Calculated properties

vdW-DF-C09 gives monoclinic TaNbP2 (Pc, No. 7) a calculated bandgap energy of 0.00 eV.
hybrid DFT (HSE06) gives rhombohedral BaMnO3 (R3m, No. 160) ((0001) in-plane biaxial strain of +4.5%) a calculated bandgap energy of 3.05 eV.
BLYP predicts that monoclinic TaNb3Se8 (C2/m, No. 12) (under 5 GPa pressure) has a calculated bandgap energy of 0.00 eV.
HSE06@PBE predicts that Mo3SnS5Se3 (P3m1) (-2% uniaxial strain along [11-20]) has a calculated bandgap energy of 0.70 eV.
GW (G₀W₀@PBE) predicts that trigonal Ga2AlPAs2 (P3m1, No. 156) ((11-20) in-plane biaxial strain of -1.5%) has a calculated bandgap energy of 1.49 eV.
HSE06@PBE predicts that W4Se5Te3 (P3m1) has a calculated bandgap energy of 1.03 eV.
B3PW91 gives TiGeO4 (F-43m) (at 3 GPa) a calculated bandgap energy of 6.45 eV.
rSCAN predicts that CuAu-ordered GaAlAs2 (P-4m2, No. 115) has a calculated bandgap energy of 1.43 eV.
DFT (LDA) gives a freestanding sheet of PbSe a calculated bandgap energy of 1.04 eV.
DFT (r2SCAN) gives hexagonal CsTiCl3 (P63/mmc, No. 194) ((0001) in-plane biaxial strain of -1.5%) a calculated bandgap energy of 0.00 eV.
DFT (r2SCAN) gives Ni3Cd3Te4 (Pm) a calculated bandgap energy of 0.00 eV.
hybrid DFT (HSE06) predicts that trigonal CdZnO2 (P3m1, No. 156) has a calculated bandgap energy of 1.47 eV.
vdW-DF-cx gives rhombohedral Sc3In2N5 (R-3m, No. 166) (-1.2% [0001] uniaxial strain) a calculated bandgap energy of 1.25 eV.
DFT (r2SCAN) gives monoclinic HfTa2NbC4 (Cm, No. 8) ((001) in-plane biaxial strain of -2.25%) a calculated bandgap energy of 0.00 eV.
DFT (LDA) predicts that Si3Ge2Sn (P3m1) (+1% biaxial strain in the (0001) plane, other dimensions held) (remark: doubtful: the gap is so narrow that the bands may be crossed or inverted) has a calculated bandgap energy of 0.02 eV.
HSEsol predicts that ZnCdSeTe (Pmm2) has a calculated bandgap energy of 1.46 eV.
PBE0@PBE predicts that trigonal In3GaAl2N6 (P3m1, No. 156) (+1.5% [1-100] uniaxial strain) has a calculated bandgap energy of 2.00 eV.
rev-vdW-DF2 gives tetragonal PbO (P4/nmm, No. 129) (in the SnO lattice) a calculated bandgap energy of 0.53 eV. Measurements on unstrained PbO (α, P4/nmm) find a band gap of 1.96 eV (direct).
BLYP predicts that trigonal Mg2ZnO3 (P-3m1, No. 164) has a calculated bandgap energy of 2.88 eV.
DFT (LDA) gives a sheet of HfZrSe10 (+1% biaxial strain in its plane) a calculated bandgap energy of 0.00 eV.
DFT-PBE gives monoclinic WMo3Te8 (Pm, No. 6) (+1% [010] uniaxial strain) a calculated bandgap energy of 0.00 eV.
optB86b-vdW predicts that cubic Ca2SbPO6 (Fm-3m, No. 225) has a calculated bandgap energy of 2.06 eV.
mBJ predicts that SnGeS4 (I-4) (+1.6% uniaxial strain along [100]) has a calculated bandgap energy of 2.98 eV.
PBE0@PBE gives trigonal Cd2MgSeTe2 (P3m1, No. 156) (+2% equibiaxial strain in (0001), other strain components zero) a calculated bandgap energy of 1.81 eV.